First-principles data

According to RPBE at r2SCAN's lattice, the C_Si–C_Si pair in alpha-quartz silica [P3221] (q = +1, point group C1) has a shortest C–O bond length at the defect of 1.212 Å and a mean bond length d_C–O over 3 bonds of the defect C whose shortest bond to O is the longer of the two of 1.292 Å.
At the RPBE at r2SCAN's lattice level, the C_O–Ca_Hf pair in m-hafnium oxide (charge state -1, 3-fold coordinated O site, C1 symmetry) shows a length of the defect's C-O bond of 1.476 Å.